[DFT-LDA] zirconium trisulfide (ZrS3) in P21/m, +3% uniaxial strain along [010], other dimensions held: elastic strain energy = 7.616 meV per atom, uniaxial stress (+ tensile, − compressive) = 4.414 GPa
[GGA-PBEsol] RbBrF6 in R-3m, +1.5% biaxial strain in the (10-10) plane: elastic strain energy = 0.579 meV per atom, direction-averaged in-plane stress σ_ip (positive for tension) = 0.355 GPa